[RPBE] single Cu atom adsorbed on the Ru(0001) surface at 1/4 ML C coverage (remark: the same calculation in r2SCAN+rVV10 missed its lab check on metal adatoms; the added element's arrangement is assumed): adsorption energy referenced to the isolated gas-phase atom (negative if bound) = -2.628 eV
[r²SCAN+rVV10] single W adatom on Cu(100) with Mn in a quarter of its top layer (remark: this method missed its lab check on metal adatoms; the adatom is metastable, as it's lower once it enters or rearranges the surface; functionals disagree on its spin; the added element's arrangement is assumed): adsorption energy referenced to the isolated gas-phase atom (negative if bound) = -4.081 eV
[RPBE] single gold atom on the (110) face of molybdenum (remark: the same calculation in r2SCAN+rVV10 missed its lab check on metal adatoms): adsorption energy referenced to the isolated gas-phase atom (negative if bound) = -3.146 eV